DFT results

nickel (Ni), slab cut parallel to the (0001) plane, ~8 Å thick | WC | WF: 5.2 eV
Ce<sub>2</sub>YO<sub>3</sub> in P-3m1, Lu at the Y position (Lu<sub>Y</sub>), on 1 of 4 sublattice sites | DFT-r2SCAN (remark: doubtful) | N(E) within ~0.4 eV of E<sub>F</sub>: 1.119 states/eV per atom
HfTiGeSi<sub>3</sub> in C2, (100) surface plane, 8.6 Å thick | DFT-PBEsol | WF: 4.2 eV
SiMo<sub>4</sub>Ge<sub>7</sub> in Pm, Al at the Ge position (Al<sub>Ge</sub>) (site 6 of 7), dopant: Al, 7.14% | DFT-PBEsol | cell parameter a: 6.264 Å | lattice constant b: 3.417 Å | c lattice constant: 8.570 Å | ⟨d⟩ from the doped site to its 8 NNs: 2.605 Å | ΔV<sub>atom</sub>/V<sub>atom</sub>: 0.001 %